First-principles data

* CdSiP2 in I-42d, Ce on Cd's site: r²SCAN with HSE06 band edges (0/+1) donor level above the valence band 1.93 eV, (0/+1) donor level below the conduction band 0.08 eV
* (001)-oriented Ag2 Ba1 S4 Si1 surface in I222, no. 23, top layer Ag, then 2 S, from the bulk band edges: HSE06 E_vac − E_CBM 3.21 eV
* Pd5Se in C2/m, (21-1) surface, ending in Pd over Pd3Se: r2SCAN scalar surface stress ½ Tr f (positive if tensile) 1.5 N/m
* post-perovskite MgGeO3, antisite magnesium on the germanium sublattice (Mg_Ge): r²SCAN with HSE06 band edges (remark: further charges may be stable) zero-phonon line for electron capture in charge state -1 2.89 eV, relaxation energy for electron capture in charge state -1 1.44 eV, average phonon energy ⟨ħω⟩ for electron trapping at a defect of charge -1 66 meV, lower bound on the electron–phonon coupling strength (Huang–Rhys S) for electron capture at defect charge -1 21.9, classical barrier for electron capture by multiphonon emission at a center of charge -1 0.36 eV, luminescence band maximum for radiative capture of an electron by the defect with charge -1 1.44 eV
* sillimanite (Al2SiO5) in Pnma, no. 62, nitrogen substitutional on oxygen (N_O), 8d: 0.22, 0.01, 0.87: r²SCAN with HSE06 band edges (remark: further charges may be stable) unpaired electron count at charge 0 1, unpaired electron count at charge -1 0.00
* (001)-oriented Fe1 Pd2 surface in I4/mmm, no. 139, top layer Pd, then Fe: r2SCAN sphere-integrated magnetisation of the outermost palladium atoms 0.36 μB, sphere-integrated magnetisation of the outermost iron atoms 3.36 μB
* LaSF in P4/nmm, (111) surface, ending in La over S, from the bulk band edges: r2SCAN E_vac − E_CBM 2.75 eV
* As1 Br4 Na1 in C2/c, no. 15: r²SCAN+rVV10 E above hull 37 meV/atom, cohesive energy (E_coh) 2.57 eV/atom, crystal density 3.92 g cm⁻³
* hafnon (HfSiO4), nitrogen substitutional on oxygen complexed with a phosphorus substitutional on silicon (N_O–P_Si): r2SCAN E(d = 3.3 Å) − E(nearest pair) for q = 0 (lowest found) 0.82 eV, E(d = 3.53 Å) − E(nearest pair) for q = 0 (lowest found) 0.86 eV, E(d = 3.99 Å) − E(nearest pair) for q = 0 (lowest found) 0.75 eV, E(d = 4.34 Å) − E(nearest pair) for q = 0 (lowest found) 0.86 eV
* BaCaMgAsP in Cmc21, P vacancy: r²SCAN+rVV10 with HSE06 band edges (remark: further charges may be stable) (+1/+2) double donor level above the valence band 0.22 eV, (+1/+2) double donor level below the conduction band 1.09 eV, (0/+1) donor level above the valence band 1.29 eV, (0/+1) donor level below the conduction band 0.02 eV
* (010)-oriented Hf3 N2 O3 surface in Cmcm, no. 63, top layer 2 O, then 2 Hf, from the bulk band edges: r2SCAN E_vac − E_CBM 2.69 eV
* ScAlN2 in Pmc21, (010) surface, ending in ScN over Al, from the bulk band edges: r2SCAN IP 3.87 eV
* Ba1 La2 O5 Zn1 in I4/mcm, no. 140, barium vacancy (V_Ba): HSE06 (-2/0) transition level above the valence band 0.49 eV, (-2/0) transition level below the conduction band 4.16 eV
* chalcopyrite CuBSe2, copper vacancy (V_Cu): HSE06 (-1/0) acceptor level above the valence band 0.07 eV, (-1/0) acceptor level below the conduction band 2.33 eV
* (100)-oriented Gd2 Mo2 O7 surface in I4_1/a, no. 88, top layer a half layer of O, then a half layer of GdMo, a half layer of O and GdMoO3, from the bulk band edges: HSE06 E_vac − E_CBM 3.06 eV
* (120)-oriented ordered Ge0.4375Si0.5625 surface in P1, no. 1, top layer Ge3Si5, then Ge4Si4, from the bulk band edges: HSE06 IP 5.06 eV